Computed values

Formula; Space group; Case; Functional; Remark; Electron affinity [eV]
YCuSTe; P21/c; (010) surface, 11.0 Å film; HISS+SOC; -; 4.5
monoclinic Sb6Se4Te5; C2/m; two-dimensional structure, 1 monolayer; PBEsol+D3(BJ); -; 4.7
Mo2SSe2Te; -; sheet; DFT (LDA); doubtful; 3.9
vacancy-ordered double perovskite Rb2HfCl6; Fm-3m; (111) surface, 5.8 Å film; r2SCAN+rVV10; -; 2.5
InGa3Al2P6; C2; (100) surface, 5.9 Å film; hybrid DFT (HSE06); -; 4.8
monoclinic RhAsP (100) surface; P21; 16.2 Å thick film; hybrid DFT (HSE06); -; 5.2
Cr2O3; -; (010) surface slab, ~8 Å thick, outermost Cr replaced by Al; DFT (PBEsol); -; 4.1
tetragonal Pb2SSe (110) surface; I41/amd; 4.2 Å thick film; TASK; -; 2.2
tetragonal Ag2MgSiTe4 (100) surface; I-42m; 9.4 Å thick film; DFT (PBEsol); doubtful: the cells may differ in a second way, such as a distortion that only some of them made, so their differences needn't come from the stated change; 4.7
Mg2V3O8; C2/m; (100) surface, 14.6 Å film; DFT (r2SCAN); -; 3.0
orthorhombic PbSr2 (001) surface; Pnma; 20.2 Å thick film; hybrid DFT (HSE06); -; 2.5
trigonal TlCsTe (11-20) surface; P3m1; 9.9 Å thick film; r2SCAN+SOC; -; 2.2
monoclinic In2Ba2O5 (001) surface; C2/m; 17.8 Å thick film; DFT (PBEsol); -; 3.9
Rb2MgCl2I2; I4/mmm; (100) surface, 7.6 Å film; r2SCAN+rVV10; -; 1.7
monoclinic UB2O6; C2; two-dimensional structure, 2L; r2SCAN+D4; -; 5.4
cubic BiRhSe (001) surface; P213; 12.6 Å thick film; optB86b-vdW; -; 4.7